First-principles data

With DFT-LDA, we obtain for an isolated sheet of PtClBr (two layers, turned 180°, Br over Pt) (remark: doubtful) a vacuum work function of 5.5 eV. Calculations on an isolated sheet of InSbTe$_{3}$ (two layers, parallel, Te over Sb) with PBE+D3 (remark: doubtful) yield a vacuum work function of 4.4 eV. Calculations on an isolated sheet of carbon (two layers, parallel, C over a hollow) with DFT-LDA (remark: doubtful) yield a vacuum work function of 4.7 eV. With PBEsol+D3(BJ), we obtain for an isolated sheet of GeSSe (two layers, parallel, Se over Se) (remark: doubtful) a vacuum work function of 6.0 eV. Calculations on a two-dimensional (2D) nanosheet of GeBiSbTe4 (2L, parallel orientation, Te eclipsing Te) with rev-vdW-DF2 (remark: doubtful) yield a vacuum work function of 5.3 eV. With r2SCAN meta-GGA, we obtain for an isolated sheet of NbSSe (two layers, parallel, Se over S) (remark: doubtful) a vacuum work function of 6.0 eV. Calculations on an isolated sheet of ZrSeTe (two layers, parallel, Se over Te) with DFT-LDA yield a vacuum work function of 5.2 eV. With r2SCAN+rVV10, we obtain for a sheet of IrO2 (two layers, turned 180°, O over O) a vacuum work function of 6.7 eV. Calculations on a sheet of TiSSe (two layers, turned 180°, Se over Se) with PBE+D3(BJ) (remark: doubtful) yield a vacuum work function of 5.5 eV. Calculations on an isolated sheet of yttrium monochloride (two layers, turned 180°, Cl over Cl) with PBE+D3(BJ) yield a vacuum work function of 4.8 eV. With GGA-PBE, we obtain for a sheet of GeSb2Se4 (two layers, parallel, Se over Ge) (remark: doubtful) a vacuum work function of 5.6 eV. Calculations on an isolated sheet of AuInSe$_{2}$ (two layers, turned 180°, Au over Au) with PBE+D3 (remark: doubtful) yield a vacuum work function of 4.3 eV. Calculations on an isolated sheet of niobium disulfide (two layers, turned 180°, S over S) with DFT-LDA yield a vacuum work function of 6.3 eV. Calculations on an isolated sheet of MoSTe (two layers, parallel, Te over S) with r2SCAN+rVV10 (remark: doubtful) yield a vacuum work function of 6.0 eV. Calculations on an isolated sheet of GeSb$_{2}$S$_{4}$ (two layers, turned 180°, S over S) with rev-vdW-DF2 (remark: doubtful) yield a vacuum work function of 6.2 eV. Calculations on an isolated sheet of chromium diselenide (two layers, turned 180°, Se over Se) with rVV10 yield a vacuum work function of 5.7 eV. With DFT-LDA, we obtain for a sheet of HfTe2 (two layers, parallel, Te over Hf) a vacuum work function of 5.0 eV. Calculations on an isolated sheet of NbNI (two layers, turned 180°, I over N) with rev-vdW-DF2 yield a vacuum work function of 3.8 eV. With r2SCAN+rVV10, we obtain for an isolated sheet of tantalum disulfide (two layers, parallel, S over a deeper S) a vacuum work function of 5.2 eV. Calculations on a sheet of HfSTe with MS2 yield a vacuum work function of 4.7 eV. With DFT-LDA, we obtain for an isolated sheet of germanium diselenide (two layers, turned 180°, Se over Se) a vacuum work function of 5.8 eV. Calculations on a sheet of NbSe2 with r2SCAN meta-GGA yield a vacuum work function of 5.7 eV. Calculations on an isolated sheet of cobalt(II) iodide (two layers, parallel, I over I) with DFT-LDA yield a vacuum work function of 4.8 eV. Calculations on an isolated sheet of VSSe (two layers, turned 180°, Se over V) with revPBE (remark: doubtful) yield a vacuum work function of 5.4 eV.